[the learned potential PET-OMATPES, at its own relaxed structure and not DFT's] TiNi2Si2 [I4/mmm]: volume in a learned potential, at its own relaxed structure = 12.71 Å³ per atom, formation energy in a learned potential, at its own relaxed structures = -0.650 eV per atom, energy above rivals in a learned potential, at its own relaxed structures = 52 meV per atom
[the learned potential PET-OMATPES, at its own relaxed structure and not DFT's] CoC [F-43m]: volume in a learned potential, at its own relaxed structure = 9.55 Å³ per atom, formation energy in a learned potential, at its own relaxed structures = 0.652 eV per atom, energy above rivals in a learned potential, at its own relaxed structures = 652 meV per atom
[the learned potential PET-MAD, at its own relaxed structure and not DFT's] CuAuTiSe3 [Cm]: volume in a learned potential, at its own relaxed structure = 22.06 Å³ per atom, formation energy in a learned potential, at its own relaxed structures = -0.619 eV per atom, energy above rivals in a learned potential, at its own relaxed structures = 125 meV per atom
[the learned potential PET-MAD, at its own relaxed structure and not DFT's] Ti3Ga13Si6 [Cmmm]: volume in a learned potential, at its own relaxed structure = 17.53 Å³ per atom, formation energy in a learned potential, at its own relaxed structures = -0.172 eV per atom, energy above rivals in a learned potential, at its own relaxed structures = 53 meV per atom
[the learned potential PET-MAD, at its own relaxed structure and not DFT's] La3As4 [C2/m]: volume in a learned potential, at its own relaxed structure = 28.65 Å³ per atom, formation energy in a learned potential, at its own relaxed structures = -1.475 eV per atom, energy above rivals in a learned potential, at its own relaxed structures = 92 meV per atom
[the learned potential PET-MAD, at its own relaxed structure and not DFT's] ZnPd2SiO5 [Cc]: volume in a learned potential, at its own relaxed structure = 11.58 Å³ per atom, formation energy in a learned potential, at its own relaxed structures = -1.426 eV per atom, energy above rivals in a learned potential, at its own relaxed structures = 221 meV per atom
[the learned potential PET-MAD, at its own relaxed structure and not DFT's] NbAu7 [Pmmm]: volume in a learned potential, at its own relaxed structure = 17.87 Å³ per atom, formation energy in a learned potential, at its own relaxed structures = 0.000 eV per atom, energy above rivals in a learned potential, at its own relaxed structures = 57 meV per atom
[the learned potential PET-MAD, at its own relaxed structure and not DFT's] NbAuSn2 [Amm2]: volume in a learned potential, at its own relaxed structure = 21.33 Å³ per atom, formation energy in a learned potential, at its own relaxed structures = -0.094 eV per atom, energy above rivals in a learned potential, at its own relaxed structures = 51 meV per atom